| compound | functional | remark | κ<sub>e</sub> + κ<sub>L</sub> at 100 K [W/m·K] | κ<sub>e</sub> + κ<sub>L</sub> at 150 K [W/m·K] | κ<sub>e</sub> + κ<sub>L</sub> at 200 K [W/m·K] | κ<sub>e</sub> + κ<sub>L</sub> at 250 K [W/m·K] | κ<sub>e</sub> + κ<sub>L</sub> at 400 K [W/m·K] | κ<sub>e</sub> + κ<sub>L</sub> at 500 K [W/m·K] |
|---|---|---|---|---|---|---|---|---|
| amorphous ZrP (atomic ratio Zr:P = 78:22) | r²SCAN | a learned potential made the glass; this method failed its lab check | 1.71 | 2.42 | 3.09 | 3.76 | 5.79 | 7.17 |